1. TiRh4Zn2Sn (P4/mmm, no. 123): r2SCAN volume 14.4 Å³/atom
2. C20H10N4O4 (Cmce): r2SCAN+rVV10 volume 9.8 Å³/atom
3. Rb2TlCuF6 (Fm-3m, no. 225): r2SCAN volume 16.7 Å³/atom
4. CaAuScTe3 (P2_1/m, no. 11): r2SCAN+rVV10 volume 27.3 Å³/atom
5. Sc2Pd2In (Immm, no. 71): r2SCAN volume 19.3 Å³/atom
6. Fr8CmO6 (P-1, no. 2): r2SCAN+rVV10 volume 29.8 Å³/atom
7. FrBiHgTe3 (Cmcm, no. 63): r2SCAN+rVV10 volume 38.1 Å³/atom
8. TiVSnC (P-3m1, no. 164): r2SCAN volume 14.2 Å³/atom